Q: What does r²SCAN ΔSCF on HSE06 geometries give for a Si atom (bonded to 4 O at 1.62 to 1.66 Å; 4.8 Å into the amorphous SiO2 from the interface) in a stack of nitrided SiO$_2$ layer on (110)-oriented Si (remark: atoms' shifts narrowly missed their lab check; one small model of the interface; the frozen core made Si's shifts 12% too large in test molecules; includes this model's interface dipole)?
A: The core-level Si 2p binding-energy shift (relative to the mean line inside the Si) is 4.12 eV.

Task: estimate the HSE06 ΔSCF on r²SCAN geometries result for interstitial Cu next to substitutional Ge in diamond cubic Si in Fd$\bar{3}$m, No. 227 (charge +1, atom: Si with 3 Si at 2.35 to 2.39 Å, 1 Cu at 2.44 Å and 1 Ge at 2.44 Å, 2.4 Å from the defect) (remark: such values missed their lab check; one k-point can split like atoms by about 0.3 eV; the frozen core may make Si's shifts 10 to 20% too large).
Answer: core-level Si 2p binding-energy shift (relative to the perfect crystal) 0.52 eV

Task: estimate the r²SCAN ΔSCF on HSE06 geometries result for a Si atom (bonded to 2 O at 1.65 to 1.66 Å and 1 C at 1.89 Å; 1.5 Å from the defect's centre; 1.1 Å into the amorphous SiO2 from the interface at the C face (000-1) of 4H-SiC) at an O vacancy (charge 0; 1.7 Å into the amorphous SiO2 from the interface at the C face (000-1) of 4H-SiC) in a stack of SiO$_2$ on 4H-SiC(0001) and (000-1) (remark: atoms' shifts narrowly missed their lab check; one small model of the interface; the frozen core made Si's shifts 12% too large in test molecules; includes this model's interface dipole).
Answer: core-level Si 2p binding-energy shift (relative to the mean line inside the 4H-SiC without the defect) 0.91 eV